Simulation summary

compound & space group & case & functional & remark & result \\
\hline
Al$_{3}$N$_{4}$Y & Cm & Pt$_\text{Y}$ center, an ordered alloy & r2SCAN with HSE06 band edges & spin-orbit coupling matters here, and is left out; less sure for a partly filled d or f shell; a charge may not be stable; an unsure finite-size correction; the carriers may be the host's own; the host's gap may be too narrow & transition level above valence band (+3/+2) 0.07 eV; transition level below conduction band (+3/+2) 3.64 eV \\
α-quartz GeO$_{2}$ & - & Ag$_\text{i}$ center & r2SCAN with HSE06 band edges & a lower state may be missing; less sure for a partly filled d or f shell; an unsure finite-size correction; the host's gap may be too narrow & transition level above valence band (+2/+1) 1.22 eV; transition level below conduction band (+2/+1) 4.27 eV \\
3C-SiC & F-43m & Fe on Si's site, net spin 4 μB at charge 0 and 5 μB at charge -1 & HISS & this method missed its lab check & transition level above valence band (0/-1) 1.09 eV; transition level below conduction band (0/-1) 1.66 eV \\
rutile O$_{2}$Ti & - & Re$_\text{Ti}$ center & r2SCAN with HSE06 band edges & spin-orbit coupling matters here, and is left out; less sure for a partly filled d or f shell; a charge may not be stable; the host's gap is unsure & transition level above valence band (+2/+1) 2.19 eV; transition level below conduction band (+2/+1) 1.18 eV; transition level above valence band (+1/0) 2.24 eV; transition level below conduction band (+1/0) 1.14 eV \\
ferroelectric orthorhombic HfO$_{2}$ & - & Ta$_\text{Hf}$–Mg$_\text{Hf}$ center, in its lowest form at each charge & r2SCAN & its two charges lie on unlike sites or axes; not checked against measurements & transition level above valence band (-1/-2) 4.27 eV; pressure coefficient of the transition level's height above the valence band (-1/-2) 20 meV/GPa; pressure coefficient of the transition level's depth below the conduction band (-1/-2) -9 meV/GPa \\
Al$_{4}$AsSb$_{3}$ & P$\bar{4}$3m & O$_\text{Sb}$ center, an ordered alloy & DD-RSH-CAM & spin-orbit coupling matters here, and is left out; this method missed its lab check & transition level above valence band (+1/-1) 0.60 eV; transition level below conduction band (+1/-1) 0.87 eV \\
excess Zn atom in non-crystalline HfO$_{2}$ & - & mean over cells' lowest sites & DD-PBE0 on r2SCAN geometries & not checked against measurements; a learned potential made the glass; a charge between them is left out, as it didn't stay on the guest & transition level above valence band (+2/0) 4.30 eV \\
an extra Ni atom in organosilicate glass (SiCOH) with CH2 as a quarter of its bridges & - & mean over cells' lowest sites & r2SCAN & not checked against measurements; the glass is a bond-switching model & transition level above valence band (+2/+1) 0.45 eV; transition level above valence band (+1/0) 2.68 eV; transition level above valence band (0/-1) 4.03 eV \\
HfO$_{4}$Zr & Pc & S$_\text{O}$ center, on the O site with 2 Hf + 2 Zr neighbours at a mean 2.19 Å, net spin 1 μB at charge +5 and 0 μB at charge +4, in a metastable form at charge +5 & HISS & it has rearranged away from the named sites; one charge is never the lowest (negative U); an unsure charge correction; a lower structure may be missing; the host itself traps this carrier about as well; this method missed its lab check & transition level above valence band (+5/+4) 0.52 eV; transition level below conduction band (+5/+4) 5.97 eV \\
AlAs$_{4}$In$_{3}$ & P$\bar{4}$3m & Au$_\text{Al}$ center, an ordered alloy & G0W0 from r2SCAN + r2SCAN+rVV10 relaxation energies & spin-orbit coupling matters here, and is left out; less sure for a partly filled d or f shell; a charge may not be stable; not converged with the cell's size; not checked against measurements & transition level above valence band (-1/-2) 0.83 eV \\
extra Ir atom in OSG (SiCOH) with a CH3:Si ratio of 1:3 & - & mean over cells' lowest sites & PBEsol on r2SCAN geometries & not checked against measurements; the glass is a bond-switching model & transition level above valence band (+1/0) 2.41 eV; transition level above valence band (0/-1) 3.46 eV \\
Sb_S defect in a free-standing 1T-ZrS$_{2}$ monolayer & - & - & r2SCAN+rVV10 + spin-orbit coupling & such values missed their lab check & transition level above valence band (0/-1) 1.07 eV; transition level below conduction band (0/-1) 0.42 eV; transition level relative to the vacuum level (0/-1) -5.68 eV \\
monoclinic ordered In$_{0.125}$Al$_{0.875}$N & Cm & bismuth replacing aluminum, alloy with ordered site occupancy, 2a crystallographic site with 4 adjacent nitrogen atoms, 1.91 Å away on average & HSE06 & spin-orbit coupling matters here, and is left out; a charge may not be stable; the host's gap may be too narrow & transition level above valence band (0/-1) 4.43 eV; transition level below conduction band (0/-1) 0.11 eV \\
borosilicate glass with 4 B per 15 Si and one extra Ca atom & - & mean over cells' lowest sites & r2SCAN+rVV10 on r2SCAN geometries & not checked against measurements; the glass is a bond-switching model & transition level above valence band (+2/0) 3.53 eV \\
bixbyite In$_{2}$O$_{3}$ & Ia$\bar{3}$ & Ag$_\text{In}$ center, on the In site with 6 O neighbours at a mean 2.19 Å, net spin 0 μB at charge 0 and 1 μB at charge -1 & DD-r2SCAN & - & transition level above valence band (0/-1) 2.23 eV; transition level below conduction band (0/-1) 1.29 eV \\
Zn4SeS3 & P-43m & As on Zn's site, an ordered alloy & DD-RSH-CAM & - & transition level above valence band (+1/0) 2.27 eV; transition level below conduction band (+1/0) 1.44 eV; transition level above valence band (0/-1) 2.88 eV; transition level below conduction band (0/-1) 0.82 eV \\
ferroelectric LiNbO$_{3}$ & R3c & Sr$_\text{Nb}$ center & r2SCAN with HSE06 band edges & the host's gap is unsure; the carriers probably lie mostly on the host's atoms & transition level above valence band (+3/+1) 1.42 eV; transition level below conduction band (+3/+1) 3.62 eV; transition level above valence band (+1/-1) 1.65 eV; transition level below conduction band (+1/-1) 3.38 eV; transition level above valence band (-1/-3) 1.89 eV; transition level below conduction band (-1/-3) 3.14 eV \\
cubic Y2O3 & Ia-3 & Bi on Y's site, on the Y site with 6 O neighbours at a mean 2.28 Å, net spin 1 μB at charge -1 and 0 μB at charge -2, in a metastable form at charge -2 & DD-r2SCAN & one charge is never the lowest (negative U) & transition level above valence band (-1/-2) 5.34 eV; transition level below conduction band (-1/-2) 1.47 eV \\
rutile MgF2 & P42/mnm & Br on F's site & HSE06 & the host's gap may be too narrow & transition level above valence band (+2/+1) 1.96 eV; transition level below conduction band (+2/+1) 7.51 eV; transition level above valence band (+1/0) 2.31 eV; transition level below conduction band (+1/0) 7.15 eV \\
baddeleyite (O$_{2}$Zr) & - & La$_\text{Zr}$ center, net spin 1 μB at charge 0 and 0 μB at charge -1 & HSE06 & the same atoms are lower as another defect & transition level above valence band (0/-1) 0.77 eV; transition level below conduction band (0/-1) 4.52 eV \\
β-Ga$_{2}$O$_{3}$ & - & P$_\text{O}$ center, on the O site with 3 Ga neighbours at a mean 1.91 Å, net spin 0 μB at charge +1 and 1 μB at charge 0, in a metastable form at charge +1 & DD-r2SCAN & one charge is never the lowest (negative U) & transition level above valence band (+1/0) 3.69 eV; transition level below conduction band (+1/0) 1.85 eV \\
GaN & - & Ta$_\text{i}$ center, net spin 1 μB at charge +2 and 0 μB at charge +1, in a metastable form at charge +2 & DD-r2SCAN & the same atoms are lower as another defect & transition level above valence band (+2/+1) 2.21 eV; transition level below conduction band (+2/+1) 1.48 eV \\
Si & - & Se$_\text{Si}$–Bi$_\text{Si}$ center, in its lowest form at each charge & r2SCAN & - & transition level above valence band (+1/0) 0.64 eV; pressure coefficient of the transition level's height above the valence band (+1/0) -6 meV/GPa; pressure coefficient of the transition level's depth below the conduction band (+1/0) -12 meV/GPa \\
C_S + C_S (top–bottom nearest neighbors) in WS$_{2}$ (2H, free-standing monolayer) & - & - & dielectric-dependent range-separated hybrid r2SCAN & such values missed their lab check & transition level above valence band (-1/-2) 2.48 eV; transition level below conduction band (-1/-2) 0.44 eV; transition level relative to the vacuum level (-1/-2) -3.95 eV \\
α-O$_{2}$Te & - & Ag$_\text{i}$ center & HSE06 & a lower state may be missing; less sure for a partly filled d or f shell; the host's gap may be too narrow; this method missed its lab check & transition level above valence band (+2/+1) 0.52 eV; transition level below conduction band (+2/+1) 3.67 eV; transition level above valence band (+1/-1) 2.63 eV; transition level below conduction band (+1/-1) 1.57 eV \\
stibnite Sb2S3 & Pnma & Ag on Sb's site, on the 4c site with 6 S neighbours at a mean 2.84 Å & DD-RSH-CAM & a lower state may be missing; less sure for a partly filled d or f shell; a charge may not be stable & transition level above valence band (-2/-4) 1.66 eV; transition level below conduction band (-2/-4) 0.15 eV \\
OZn & - & vanadium substituting for Zn, in its lowest form at each charge & DD-r2SCAN & not checked against measurements & transition level above valence band (+3/+2) 0.82 eV; pressure coefficient of the transition level's height above the valence band (+3/+2) -49 meV/GPa; pressure coefficient of the transition level's depth below the conduction band (+3/+2) 65 meV/GPa \\
excess Ir atom in non-crystalline MgSiO$_{3}$ & - & mean over cells' lowest sites & r2SCAN+rVV10 on r2SCAN geometries & not checked against measurements; a learned potential made the glass & transition level above valence band (+3/+1) 1.23 eV; transition level above valence band (+1/0) 2.00 eV; transition level above valence band (0/-1) 2.73 eV \\
rutile O$_{2}$Sn & P4$_{2}$/mnm & Bi$_\text{Sn}$ center, in its lowest form at each charge & DD-r2SCAN & not checked against measurements & transition level above valence band (0/-1) 3.28 eV; pressure coefficient of the transition level's height above the valence band (0/-1) 39 meV/GPa; pressure coefficient of the transition level's depth below the conduction band (0/-1) 14 meV/GPa \\
CdMg$_{3}$Te$_{4}$ & P$\bar{4}$3m & Re$_\text{Mg}$ center, an ordered alloy & G0W0 from r2SCAN + r2SCAN+rVV10 relaxation energies & spin-orbit coupling matters here, and is left out; less sure for a partly filled d or f shell; the host's gap may be too narrow; not converged with the cell's size; not checked against measurements & transition level above valence band (+2/+1) 0.92 eV \\
wurtzite BeO & P6$_{3}$mc & B$_\text{Be}$ center, net spin 1 μB at charge -2 and 0 μB at charge -3, in a metastable form at charge -2 & HISS & one charge is never the lowest (negative U); this method missed its lab check & transition level above valence band (-2/-3) 8.70 eV; transition level below conduction band (-2/-3) 2.14 eV \\
Al7BN8 & Cm & interstitial Ru, an ordered alloy & G0W0 from r2SCAN + r2SCAN relaxation energies & a lower state may be missing; less sure for a partly filled d or f shell; the carriers may be the host's own; a charge may not be stable; the host's gap may be too narrow; not converged with the cell's size; not checked against measurements & transition level above valence band (-1/-2) 4.93 eV \\